Calculated properties

r²SCAN run on GeN2Zr3 (#194) finished: D(E) averaged from about 0.4 eV below to about 0.4 eV above E_F = 0.330 states/eV per atom
r²SCAN run on AgHfZr (#129), neutral Zr-site vacancy, 24-atom supercell, referenced to the pure elements finished: E_f = 2.59 eV